Formula  System  Method  Remark  Result
breakdown of RuO(C6H6) already adsorbed on ruthenium (0001) into RuO* and C6H6*  -  harmonic transition-state theory on optB88-vdW//rev-vdW-DF2  the same calculation in rev-vdW-DF2 missed its lab check on barriers  log10 of the forward rate constant in s⁻¹ (200 °C) 10.1; log10 of the forward rate constant in s⁻¹ (300 °C) 10.6; log10 of the forward rate constant in s⁻¹ (400 °C) 10.9; log10 of the backward rate constant in s⁻¹ (300 °C, per site at unit coverages) 5.8
reaction Rh(acac)(CO)2* → Rh(acac)(CO)* + CO* on Rh(111) precovered with 1.3 acac per nm²  1.57 nm² cell, acac: acetylacetonate  harmonic transition-state theory on RPBE//rev-vdW-DF2  may be too fast, as any rise to the separated fragments isn't counted  log10 of the forward rate constant in s⁻¹ (200 °C) 12.2; log10 of the forward rate constant in s⁻¹ (300 °C) 12.5; log10 of the forward rate constant in s⁻¹ (400 °C) 12.7; log10 of the reaction probability per collision from the gas (300 °C, if the layer doesn't block it) -5.8
transfer of one fluorine atom from adsorbed Mo(NH3)F3 to the Mo/N-terminated β-Mo2N(001) surface to leave adsorbed Mo(NH3)F2  -  harmonic transition-state theory on optB88-vdW//rev-vdW-DF2  the same calculation in rev-vdW-DF2 missed its lab check on barriers  log10 of the forward rate constant in s⁻¹ (200 °C) 9.3; log10 of the forward rate constant in s⁻¹ (300 °C) 9.9; log10 of the forward rate constant in s⁻¹ (400 °C) 10.4; log10 of the backward rate constant in s⁻¹ (300 °C, per site at unit coverages) 9.1
the reaction cyclo[C(CH2CH3)(O)CHCHCHCHCH]* → PhEt* + O* on Mo(321)  PhEt: ethylbenzene  harmonic transition-state theory on rev-vdW-DF2  this method missed its lab check on barriers  log10 of the forward rate constant in s⁻¹ (200 °C) 10.3; log10 of the forward rate constant in s⁻¹ (300 °C) 10.7; log10 of the forward rate constant in s⁻¹ (400 °C) 11.0; log10 of the backward rate constant in s⁻¹ (300 °C, per site at unit coverages) -3.4